First-principles data

YPO4, (100) film, about 10 Å thick, with S for the outermost O by PBE0@PBE -> computed lowest direct bandgap 4.804 eV
In3Al2P3As2 (space group Cm) by AM05 (remark: doubtful: it includes the strain energy of another functional's geometry) -> E_form -0.30 eV/atom
Sr3Fe2O5 (space group Immm) by DFT (PBEsol) -> net spin moment 0.50 μB/atom
Y2TaNbO8 (space group P2), neutral Ta interstitial, relative to the pure elements, supercell of 24 atoms by DFT (r2SCAN) (remark: doubtful: it includes the strain energy of another functional's geometry) -> formation energy 3.98 eV